Relaxed structures from a DFT study of the aqueous cleavage of the Ge-O bond of Ge(OH)F2-OSiH3 (a cluster model of SiGe's oxide) by water; 3 further explicit waters

They can include metastable forms and fragments. Learned potentials proposed many of the starting structures.

The reactants' complex (2 F, 1 Ge, 12 H, 6 O and 1 Si atoms, singlet), relaxed in B3LYP-D4 in a continuum of water:
22
pbc="F F F"
O -1.106 1.686 -0.54
Ge -1.704 0.773 0.808
F -1.947 1.773 2.222
F -3.3 0.222 0.39
O -0.767 -0.612 1.298
Si 0.279 -1.022 2.536
O -1.118 0.037 -2.854
O 0.064 -1.893 -1.259
O 1.452 1.989 -0.43
O 2.353 -0.546 -0.583
H -0.093 1.833 -0.485
H 0.943 -2.27 2.107
H 1.265 0.064 2.735
H -0.495 -1.24 3.779
H -2.029 -0.157 -3.124
H -1.204 0.698 -2.135
H -0.367 -1.725 -0.403
H -0.387 -1.269 -1.877
H 1.724 2.344 0.431
H 1.834 1.07 -0.472
H 3.034 -0.678 -1.258
H 1.573 -1.078 -0.886

The products' complex (2 F, 1 Ge, 12 H, 6 O and 1 Si atoms, singlet), relaxed in B3LYP-D4 in a continuum of water:
22
pbc="F F F"
O -0.248 0.681 -2.015
Ge 0.949 -0.648 -1.784
F -0.473 -1.745 -1.199
F 2.34 0.42 -2.34
O 0.363 -0.277 2.046
Si 0.698 1.117 2.893
O 1.299 -1.803 -3.105
O 1.704 -0.875 -0.156
O -1.81 -0.933 0.826
O -2.301 1.24 -0.34
H 0.201 1.472 -2.358
H 0.593 2.305 2.011
H 2.065 1.054 3.465
H -0.31 1.192 3.973
H -1.355 -1.386 0.052
H 0.683 -2.553 -3.068
H -1.036 -0.683 1.438
H 2.573 -0.441 -0.135
H 0.917 -0.493 1.238
H -2.125 -0.026 0.407
H -3.139 1.267 -0.828
H -1.59 1.115 -1.022

An intermediate (2 F, 1 Ge, 12 H, 6 O and 1 Si atoms, singlet), relaxed in B3LYP-D4 in a continuum of water:
22
pbc="F F F"
O -1.536 -0.849 -0.03
Ge -0.118 -0.734 1.096
F 0.913 -0.191 -0.362
F -1.167 -1.247 2.52
O 0.939 -2.15 1.331
Si 2.258 -2.684 0.489
O -1.881 1.38 -1.314
O 0.262 0.848 1.873
O -1.004 2.896 0.541
O 0.274 1.052 -2.662
H -2.319 -1.167 0.45
H 1.923 -2.977 -0.926
H 2.686 -3.939 1.153
H 3.373 -1.707 0.539
H -1.862 0.484 -0.829
H -1.565 2.061 -0.6
H -0.479 2.232 1.054
H -0.106 0.868 2.772
H -1.1 1.307 -1.974
H -0.361 3.548 0.221
H 0.218 0.447 -3.419
H 0.651 0.522 -1.924

An intermediate (2 F, 1 Ge, 12 H, 6 O and 1 Si atoms, singlet), relaxed in B3LYP-D4 in a continuum of water:
22
pbc="F F F"
O -1.583 -0.931 0.192
Ge -0.515 -0.213 1.405
F -1.046 -1.409 2.675
F -1.152 1.114 2.4
O 1.199 -0.662 1.558
Si 1.95 -1.823 2.469
O -1.308 0.047 -2.391
O 1.428 0.327 -1.927
O 0.121 1.255 0.213
O -1.798 2.437 -1.129
H -1.487 -0.556 -0.716
H 1.438 -3.178 2.148
H 3.389 -1.748 2.119
H 1.784 -1.564 3.919
H -0.329 0.076 -2.462
H -1.624 -0.48 -3.14
H 0.688 0.923 -0.541
H 1.97 -0.465 -1.778
H 2.005 0.949 -2.399
H -0.626 1.78 -0.22
H -2.649 2.463 -0.664
H -1.854 1.66 -1.731

An intermediate (2 F, 1 Ge, 12 H, 6 O and 1 Si atoms, singlet), relaxed in B3LYP-D4 in a continuum of water:
22
pbc="F F F"
O -2.367 -0.984 -1.505
Ge -0.68 -1.529 -1.351
F 0.388 -1.355 -2.754
F -1.047 -3.26 -1.793
O -0.28 0.351 -0.92
Si -1.354 1.618 -0.6
O 0.139 -1.962 0.177
O 2.144 1.233 2.03
O 2.126 0.8 -0.589
O -0.036 -0.342 2.402
H -2.96 -1.721 -1.724
H -2.077 1.984 -1.834
H -2.286 1.225 0.474
H -0.488 2.733 -0.157
H 0.138 -2.924 0.314
H 0.77 0.556 -0.799
H 1.902 2.144 2.258
H 1.342 0.688 2.245
H 2.418 1.585 -1.08
H 2.212 1.029 0.384
H 0.001 -0.961 1.635
H -0.003 -0.907 3.188

An intermediate (2 F, 1 Ge, 12 H, 6 O and 1 Si atoms, singlet), relaxed in B3LYP-D4 in a continuum of water:
22
pbc="F F F"
O 0.07 0.199 3.022
Ge -0.529 0.455 1.317
F -1.014 2.187 1.591
F -2.211 -0.179 1.629
O -0.837 0.536 -0.494
Si -2.239 0.189 -1.292
O 0.112 -1.426 1.017
O 1.629 -1.93 -1.014
O 1.36 1.126 0.874
O 1.555 0.715 -1.727
H -0.17 0.962 3.569
H -3.359 1.062 -0.863
H -1.961 0.441 -2.729
H -2.639 -1.231 -1.13
H 1.79 1.366 -2.405
H 0.561 -1.794 1.796
H 0.699 -1.622 0.203
H 1.193 -2.51 -1.658
H 1.644 1.03 -0.079
H 2.044 0.72 1.433
H 0.579 0.767 -1.593
H 1.724 -1.061 -1.465

An intermediate (2 F, 1 Ge, 12 H, 6 O and 1 Si atoms, singlet), relaxed in B3LYP-D4 in a continuum of water:
22
pbc="F F F"
O -2.567 -0.13 -0.711
Ge -0.992 0.47 0.004
F -0.432 0.936 -1.666
F -1.616 0.172 1.722
O -0.069 -1.168 -0.028
Si -0.333 -2.482 0.943
O -2.038 2.383 0.096
O 0.401 1.48 0.69
O 2.723 1.192 -0.508
O 2.095 -1.055 -1.314
H -3.163 -0.398 0.005
H 0.437 -3.605 0.353
H -1.771 -2.841 0.981
H 0.149 -2.25 2.326
H -1.431 3.14 0.035
H -2.687 2.494 -0.619
H 1.877 1.367 0.011
H 0.415 1.404 1.656
H 2.452 -0.083 -1.012
H 3.442 1.161 0.143
H 1.935 -1.042 -2.274
H 1.173 -1.147 -0.833

An intermediate (2 F, 1 Ge, 12 H, 6 O and 1 Si atoms, singlet), relaxed in B3LYP-D4 in a continuum of water:
22
pbc="F F F"
O 1.422 1.153 1.193
Ge 0.237 -0.129 1.705
F 0.08 0.457 3.423
F 1.528 -1.356 2.12
O 0.277 -0.801 -0.263
Si -0.677 -2.054 -0.873
O -1.16 1.192 1.127
O -1.142 -1.328 1.833
O -0.699 2.399 -1.108
O 1.402 0.807 -2.015
H 2.322 0.803 1.271
H -2.11 -1.7 -0.846
H -0.234 -2.195 -2.282
H -0.399 -3.3 -0.136
H -2.05 0.802 1.104
H -1.005 1.657 0.23
H 0.768 -0.217 -0.918
H -0.897 -2.05 2.431
H 1.451 0.487 -2.931
H 0.034 1.905 -1.54
H 2.295 1.122 -1.798
H -1.445 2.347 -1.726
